Calculated properties

## O diffusion along the Σ3(111)[11̄0] symmetric tilt GB in fcc Al
PBEsol results
remark: the same calculation in r2SCAN missed its lab check
segregation energy from its most stable site in bulk Al (negative if bound): 0.00 eV